diffusion of the Al vacancy along the coincidence interface of NiAl(110) with N-terminated wurtzite AlN(000-1), 8:11 lattice match, 12.4° rotation, strains of 3.7% and -2.7% in AlN / r2SCAN meta-GGA (remark: this method missed its lab check; an idealized interface) / segregation energy relative to the same defect in bulk NiAl (negative = favourable) -1.65 eV
Ga7AlAs8 (F-43m), K on Al's site, an ordered alloy / HSE06 hybrid DFT (remark: not converged with the cell's size; spin-orbit coupling matters here, and is left out; a charge may not be stable) / acceptor ionization energy (0/−1) 0.71 eV / (0/−1) thermodynamic transition level below the conduction band edge 0.77 eV
amorphous phase of GeSe₂, one H2O molecule, at one cell's bottleneck, in a ring of 10 Ge and 10 Se atoms, centred 2.46 Å from the nearest atom of the undisturbed glass, closest contact H to Se 2.33 Å / transition-state theory on r2SCAN+rVV10 (remark: not checked against measurements; a learned potential made the glass; one of the path's saddles is unconfirmed, so the barrier may be too low; uncertain by an order of magnitude or more; a real film may be far more permeable) / decimal logarithm of the permeability P (mol m⁻¹ s⁻¹ Pa⁻¹) of that simulation cell in the dilute-gas limit at 200 °C -14.5 / decimal logarithm of the permeability P (mol m⁻¹ s⁻¹ Pa⁻¹) of that simulation cell in the dilute-gas limit at 400 °C -14.5
aqueous cleavage of the Si-C bond of Si(OH)F2-CH2SiH3 (a cluster model of SiC or SiCO) by water (helped by ethylenediamine), 3 additional explicit H₂O, etchant at 1 mol L⁻¹, associative reaction path / PBE0-D3(BJ)/SMD//B3LYP-D4 (remark: this method missed its lab check) / relative Gibbs energy of the pre-reactive complex (25 °C, separated reactants as zero) -16.2 kJ/mol / ΔG‡(TS1) vs. separated reactants (Si–O formation + H transfer, 25 °C) 44.5 kJ/mol / ΔG(INT) vs. separated reactants (adduct, 25 °C) -12.3 kJ/mol / Gibbs energy at 25 °C of the second activated complex (Si–C bond scission and 2 hydrogen transfers) taking the separated reactants as zero 115.0 kJ/mol / relative free energy of the product complex (PC) at 25 °C, with the sum of the isolated reactants set to zero -89.6 kJ/mol
amorphous Zr2Al2O7, reaction Zr-O + H2 → Zr-H + H-O of one molecule with one Zr-O bond, at one 2.17 Å bond picked as typical, with the attacked Zr bonded to 7 O, and the leaving O to 1 Al and 2 Zr at angles of 97° and 107° to the bond / r2SCAN+rVV10 (remark: barely checked against measurements; a learned potential made the glass; other bonds change too; probably about 0.2 eV too low, to judge by coupled cluster on molecules; the search is unsure in glasses with a metal; the attacked bond doesn't fully break) / E(TS) − E(free molecule) − E(empty glass) 2.27 eV / activation energy relative to the molecule's lowest-energy state next to the bond 1.74 eV
hexagonal La₂O₃ (P3̄m1, no. 164), vacancy–Hf defect pair (Vac(La)–Hf(La)), charge 0, on the O site with 4 La at 2.37 to 2.45 Å, atom: Hf with 6 O at 2.04 to 2.23 Å, part of the defect / HSE06 ΔSCF on r2SCAN geometries (remark: such values missed their lab check, which had only other elements; the frozen core may make Hf's shifts 10 to 20% too large) / Hf 4f core-level binding energy shift relative to substitutional Hf on the La site in charge state +1 -0.15 eV
α-Al2O3 (R-3c), C on Al's site next to Ge on Al's site, charge +1, spin 1/2, about C3 symmetry, nucleus: O with 1 C at 1.39 Å and 3 Al at 1.97 to 2.16 Å, 1.39 Å from the atom with the most spin, mean of 3 alike / r2SCAN on HSE06 geometries / oxygen-17 quadrupole coupling constant (QCC) -9.08 MHz / spin density integrated over the atom's Voronoi cell 0.064 electrons
amorphous InGaZnO_x (In/Ga/Zn molar ratio 1/4/1), O atom (bonded to 2 In and 2 Ga at 1.87 to 2.50 Å), defect-free, melt-quenched sample 8 / r2SCAN meta-GGA (remark: such values missed their lab check; a learned potential made the glass) / NQCC C_Q for ¹⁷O 3.99 MHz / electric field gradient asymmetry parameter 0.19
w-AlN, Pd dopant on an Al site, charge -1, spin 1, about Cs symmetry, nucleus: Pd with 4 N at 2.13 to 2.16 Å, part of the defect and with the most spin / PBEsol on HSE06 geometries (remark: transition-metal guests' couplings missed their lab check; the orbital term is left out, and may be large) / A_iso(¹⁰⁵Pd) 30.7 MHz / ¹⁰⁵Pd axial hyperfine constant b (with A∥ = a + 2b) -10.5 MHz
surface reaction Ni(CH₂CHCH₂)₂* → Ni(CH₂CHCH₂)(CH₂CCH₂)* + H* on silicon-terminated NiSi₂(111) precovered with 5.2 CH₃/nm², surface cell area 1.15 nm² / RPBE//rev-vdW-DF2 (remark: the surface itself rearranges; it binds differently on the clean surface) / change in apparent activation energy relative to the clean surface, both measured from the gas phase 2.38 eV
Si-N bond breaking in silicon nitride (modeled by the cluster Si(NHSiH₃)(NH₂)₂-NHSiH₃) by an aqueous F⁻/NH₄⁺ etchant, 3 additional explicit water molecules, 1 M preassociated etchant, associative pathway / r2SCAN-D4/SMD//B3LYP-D4 (remark: this method missed its lab check) / relative free energy of the product complex (PC) at 25 °C, with the sum of the isolated reactants set to zero -45.2 kJ/mol
solid Mn(C2H12B2N)2 (C2H12B2N has SMILES [BH3-][N+]([BH3-])(C)C), crystalline molecular solid, I4̄2d symmetry, primitive-cell Z = 4 / rev-vdW-DF2 / average Mn–B bond length 2.368 angstrom / shortest intermolecular B···H distance 2.86 angstrom / shortest intermolecular H···H distance 2.43 angstrom / shortest intermolecular C···H distance 3.08 angstrom / shortest intermolecular Mn···C distance 4.40 angstrom
amorphous InGaZnO_x (In/Ga/Zn molar ratio 1/2/1), In atom (bonded to 6 O; 3.98 Å from the defect) at an O vacancy with one H 2.3 Å away (charge -1; as H on metal; the missing O was bonded to 1 In, 2 Ga and 1 Zn; the metals nearest to the vacant site are Ga at 1.6 Å, In at 1.7 Å, Ga at 2.5 Å, Zn at 2.6 Å and In at 3.7 Å) / r2SCAN meta-GGA (remark: such values missed their lab check, which had only other elements; a learned potential made the glass; metals trap two of the electrons, and in HSE06 such forms are almost never as stable as charge +1; the sign means little, as η is near 1) / quadrupole coupling constant C_Q of ¹¹⁵In 285 MHz / electric field gradient asymmetry parameter 0.93
MoS₂(1L)/Ga₂S₃(1L) stack (polar Ga₂S₃, α-In₂Se₃ prototype), MoS₂ (2×2) rotated 30° on the six-coordinate face of the polar monolayer (√3×√3), the latter strained to match and polarized away from the interface / optB86b-vdW (remark: not checked against measurements; this method probably binds layers somewhat too strongly) / E_b 18.93 meV Å⁻²
α-quartz SiO2 (P3221), Al on Si's site next to interstitial K, in its lowest form at each charge / DD-r2SCAN (remark: the supercell may bias an open shell's anisotropy; depends on the cell's size; not checked against measurements) / lowest diagonal component of the elastic dipole tensor in its principal axes, for charge state +1 and a Fermi level at the valence band edge (positive if it swells the crystal) 2.4 eV / intermediate principal value of the elastic dipole tensor (positive = expansive) for charge state +1, Fermi level at the VBM 9.8 eV / maximum principal elastic dipole, charge +1, E_F − E_VBM = 0 (positive for expansion) 16.8 eV
H₂O₂* → 2 OH* on Cl-precovered Rh(111) (6.0 Cl/nm²), surface cell area 1.01 nm² / harmonic transition-state theory on RPBE//rev-vdW-DF2 (remark: an adsorbed state may be short-lived; the saddle has no imaginary mode on a rigid slab; the saddle is mainly another motion than the bond's breaking) / base-10 logarithm of the forward reaction rate constant in s⁻¹ at 200 °C 9.7 / base-10 logarithm of the forward reaction rate constant in s⁻¹ at 300 °C 10.0 / base-10 logarithm of the forward reaction rate constant in s⁻¹ at 400 °C 10.1
α-AlF3(01-12) with one added AlF3 unit, ligand transfer F* + AlCl(CH3)2 → Cl* + AlF(CH3)2, which hands Cl to the added Al atom (originally bonded to 5 F; already with 2 Cl in place of as many F), 1.92 nm² cell / ωB97M-V//r2SCAN+rVV10 (remark: not checked against measurements) / initial-state adsorption energy E_ads (negative values indicate binding) -2.25 eV / energy of the separated products relative to the separated reactants 0.21 eV
one Ag atom on free-standing pristine monolayer 1H-WSe2, at 4% biaxial tension, where it lands, in a periodic sheet of 81 atoms / HSE06+rVV10 on r2SCAN+rVV10 geometries / energy of the highest occupied state referenced to the atom-side vacuum level -4.33 eV / ε_LUMO relative to E_vac on the atom's side -4.12 eV
TiSi (Pnma, no. 62), Cu diffusion by exchange with a vacancy, substituting for Ti, with an Ti vacancy partner, cell setting b < c < a / optB86b-vdW on r2SCAN geometries (remark: not checked against measurements; activation energies built on it missed their lab check) / energy barrier for migration parallel to [010] 3.05 eV / upper-bound activation energy for migration in three dimensions 3.55 eV / energy of the highest solute–vacancy exchange transition state above the lowest-energy solute–vacancy pair 1.09 eV
amorphous InGaZnO_x (In/Ga/Zn molar ratio 1/3/6), Ga atom (bonded to 4 O at 1.83 to 1.87 Å), defect-free, melt-quenched sample 5 / r2SCAN meta-GGA (remark: such values missed their lab check; a learned potential made the glass) / gallium-71 quadrupolar coupling C_Q -12.9 MHz / electric field gradient asymmetry parameter 0.75
amorphous InGaZnO_x (In/Ga/Zn molar ratio 4/2/3), In atom (neighbours O at 2.11, 2.11, 2.19 and 2.29 Å; nearest metal Zn at 3.28 Å; 2.32 Å from the defect) with the most spin in its sphere at an O vacancy holding one H (charge 0; as H on metal; the missing O was bonded to 3 In; nearest metals In at 2.1 Å, In at 2.2 Å, In at 2.3 Å, Ga at 3.0 Å and Zn at 3.4 Å) / r2SCAN meta-GGA (remark: not checked against measurements; a learned potential made the glass; it may ionize in a larger cell; this method's Ga and In couplings were 30 to 70% too small in two measured radicals; the isotropic part lacks core polarization; this form is never the stable one in HSE06) / ¹¹⁵In Fermi contact hyperfine coupling 5619 MHz / smallest-magnitude principal value of the ¹¹⁵In hyperfine tensor 5570 MHz / principal ¹¹⁵In hyperfine coupling constant of intermediate magnitude 5583 MHz / largest-magnitude principal value of the ¹¹⁵In hyperfine tensor 5704 MHz
Zn2SnO4 (P4122), Mn on Zn's site, on the 4a site with 6 O neighbours at a mean 2.13 Å / r2SCAN meta-GGA (remark: this charge state isn't settled) / minimum Mn–O interatomic distance in charge state +2 1.90 angstrom / off-center displacement of Mn (charge state +2) 0.11 angstrom / minimum Mn–O interatomic distance in charge state +1 1.97 angstrom / off-center displacement of Mn (charge state +1) 0.10 angstrom
vapor-phase abstraction reaction of CoH(PF₃)₄ with hydrogen atoms producing Co(PF₃)₄ and H₂ / ωB97M-V//ωB97X-D3(BJ) (remark: this method missed its lab check on activation energies; part of the path wasn't followed, so the barrier may be higher) / enthalpy of activation at 298 K (doublet pathway, from separated reactants) -79.4 kJ/mol
oxygen interstitial near the heterointerface of an amorphous Al₂O₃ film on amorphous InGa₃Zn₂O₈, 1.9 Å into the amorphous InGa3Zn2O8 from interface 1, bonded to 2 Ga + 1 Zn at charge +1, bonded to 1 Ga + 1 In + 1 Zn at charge -2 / TASK (remark: one site in one model; a metastable level in HSE06; the glass itself may hold the carrier; includes a wider rearrangement of the stack; the defect moves or rebonds away from this site; not converged with the cell's size; its depth differs with its charge; the same calculation in HSE06 missed its lab check) / defect level (-1/-2) above E_V of a-InGa₃Zn₂O₈ 0.02 eV